| crystal | case | method | remark | result |
|---|---|---|---|---|
| normal Hf-O bond near the interface of a-HfO2 on a-InGaZn4O7 | 1.7 Å into the amorphous HfO2 from interface 2, total charge 0, reaction: among the atoms of Hf-O + HF, a step that breaks In-F, Zn-F, Hf-O, Hf-O and O-H and forms Zn-O, O-H, Hf-F and Hf-F | r2SCAN+rVV10 | one path at one site in one model; may include a change elsewhere in the stack; not checked against measurements | energy of the initial state relative to the neutral site alone and HF in the gas -0.80 eV; energy of the final state relative to the neutral site alone and HF in the gas 0.17 eV |
| O vacancy in the vicinity of the a-InGaZnO4/a-SiO2 interface (model no. 2) | 5.4 Å into the amorphous SiO2 from interface 1, total charge 0, reaction: Si-Si + HF → Si-F + H-Si | HISS | one path at one site in one model; not checked against measurements | energy of the initial state relative to the neutral site alone and HF in the gas -0.33 eV; energy of the transition state relative to the neutral site alone and HF in the gas 1.92 eV; energy of the final state relative to the neutral site alone and HF in the gas -1.23 eV |
| an O vacancy near the interface of monoclinic HfO2(001) on amorphous SiO2 | 2.2 Å into the amorphous SiO2 from interface 1, total charge 0, reaction: among the atoms of Si-Si + HF, a step that breaks Hf-F, O-Si, Si-F, Si-O and Si-H and forms Si-H and Si-F | hybrid DFT (HSE06) | one path at one site in one model; not checked against measurements | energy of the initial state relative to the neutral site alone and HF in the gas -3.38 eV; energy of the final state relative to the neutral site alone and HF in the gas -1.49 eV |
| regular Al-O bond near the interface of Al2O3 on GaN(0001) | 1.6 Å into the amorphous Al2O3 from interface 1, the Ga face, (0001), of GaN against Al2O3, total charge 0, reaction: among the atoms of Al-O + HF, a step that breaks O-Al, Al-O and O-Al and forms Ga-O, O-Al, O-Al, O-Al, Al-O and Al-F | DFT (r2SCAN) | one path at one site in one model; not checked against measurements | energy of the initial state relative to the neutral site alone and HF in the gas 0.25 eV; energy of the final state relative to the neutral site alone and HF in the gas 0.03 eV |
| O vacancy near the interface of HfO2/SiO2 on the (001) surface of Si | 1.1 Å into the amorphous SiO2 from interface 1, the upper (001) face of Si against SiO2, total charge 0, reaction: Si-Si + HF → Si-F + H-Si | hybrid DFT (HSE06) | one path at one site in one model; may include a change elsewhere in the stack; not checked against measurements | energy of the initial state relative to the neutral site alone and HF in the gas -0.16 eV; energy of the transition state relative to the neutral site alone and HF in the gas 0.75 eV; energy of the final state relative to the neutral site alone and HF in the gas -2.78 eV |
| a regular Si-N bond near the interface of Si2N2O on Si(001) | 2.2 Å into the amorphous Si2N2O from interface 1, total charge 0, reaction: Si-N + HF → Si-F + H-N | RPBE | one path at one site in one model; the bonds that change differ from those named; may include a change elsewhere in the stack; not checked against measurements | energy of the initial state relative to the neutral site alone and HF in the gas 1.48 eV; energy of the final state relative to the neutral site alone and HF in the gas -0.05 eV |